DFT results

formula & space group & case & functional & remark & result \\
\hline
SiO2 & P6222 & +3% uniaxial strain along [0001] & TPSS & doubtful & directionally averaged hole effective mass (harmonic mean) 2.216 m₀ \\
ordered In$_{0.75}$Ga$_{0.25}$Se & P3m1, No. 156 & biaxial ε$_∥$ = +1%, (0001) plane & PET-OMAD-S+D3(BJ) (machine-learned potential) & - & atomic volume 26.7 A^3/atom \\